First-principles data

Within r2SCAN+rVV10, C4H14Cl4CuN2 (P21/c) is found to have an energy above the ground-state hull of 46 meV atom⁻¹, an E_coh of 3.77 eV/atom and a mass density of 1.97 g/cm3.
Within r2SCAN+rVV10, triclinic C16H14Cu2I2S2 (P-1, #2) is found to have an avg. Bader charge (Cu) of 0.40 e, an avg. Bader charge (C) of -0.06 e, an avg. Bader charge (H) of 0.07 e, an avg. Bader charge (S) of 0.06 e and an avg. Bader charge (I) of -0.43 e.
monoclinic LuYSi2O7 (C2, #5) was studied in r²SCAN, where its C44 equals 83.9 GPa, its C55 equals 89.9 GPa, its C66 equals 57.3 GPa, its C15 equals -21.1 GPa, its C25 equals 41.9 GPa and its C35 equals 15.3 GPa.
monoclinic CsAlSe2 (C2/c, #15) was studied in HSE, where its theoretical band gap equals 3.88 eV.
trigonal CaPdTeO6 (P-31c, #163) was studied in r²SCAN, where its hole effective mass in the ab plane equals 6.5 mₑ and its mh* (∥ c) equals 3.6 mₑ.
orthorhombic BiInSn2Se5 (Cmc21, #36) was studied in r2SCAN+rVV10, where its Bi 6s electron count per atom (filled states) equals 2.0, its DOS-weighted average of E − E_VBM over occupied Bi 6s states equals -10.28 eV, its Bi 6p electron count per atom (filled states) equals 2.3, its In 5s electron count per atom (filled states) equals 1.0, its DOS-weighted average of E − E_VBM over occupied In 5s states equals -6.29 eV and its In 5p electron count per atom (filled states) equals 1.6.
Y3Zr3RuBi2 (P-62m) was studied in r2SCAN+rVV10, where its absolute local spin moment on Zr including SOC equals 0.25 μB, its absolute local spin moment on Ru including SOC equals 0.28 μB and its net spin moment with SOC equals 2.72 μB per formula unit.
LaCuAgIn (F-43m) was studied in r²SCAN, where its avg. Bader charge (La) equals 1.39 e, its avg. Bader charge (Cu) equals -0.55 e, its avg. Bader charge (Ag) equals -0.66 e and its avg. Bader charge (In) equals -0.19 e.
Within r²SCAN, tetragonal CoNi9Pt2 (P4/mmm, #123) is found to have a magnetic moment of 0.81 μB per atom.
Within r2SCAN+rVV10 shifted to the HSE06 gap, monoclinic C6H2N6O2 (P21/c, #14) is found to have a n (λ = 589 nm, E at 32° to c) of 1.74, a refractive index along the b axis at 589 nm of 1.93 and a refractive index n at 42° from [100] (λ = 589 nm) of 2.12.
Within r²SCAN, La3Pd4In2 (C2/m) is found to have a L* of 75, a redness (a*) of 5, a color parameter b* of 9 and a C*ab of 10.
orthorhombic Tl2PbAt4 (Cmmm, #65) was studied in r2SCAN+rVV10, where its formation energy equals -0.54 eV/atom.